DFT results

Co5Cu2 (space group Immm) by EAM (force field) -> lowest zone-center optical phonon frequency (negative if imaginary) 70.19 cm-1
NaSnH (space group P2_1/m) by PET-OMat-S (machine-learned potential) -> lowest zone-center optical phonon frequency (negative if imaginary) 77.88 cm-1
C6H8Tl2O4 (space group P-1) by rVV10 -> lowest zone-center optical phonon frequency (negative if imaginary) 39.94 cm-1
Hf2MoIn (space group P4/mmm) by PBEsol -> lowest zone-center optical phonon frequency (negative if imaginary) 92.06 cm-1
α-lithium nitride, +2% biaxial strain in the (0001) plane, other dimensions held by AM05 -> lowest zone-center optical phonon frequency (negative if imaginary) -33.89 cm-1
Ga3Al2N4P (space group Cm) by SevenNet-0 (machine-learned potential) -> lowest zone-center optical phonon frequency (negative if imaginary) 97.36 cm-1
BaRhCoSn2 (space group P4/nmm) by SevenNet-l3i5 (machine-learned potential) -> lowest zone-center optical phonon frequency (negative if imaginary) 50.32 cm-1
YTiMoIr2 (space group I-4m2) by PET-OMAD-S (machine-learned potential) -> lowest zone-center optical phonon frequency (negative if imaginary) 110.0 cm-1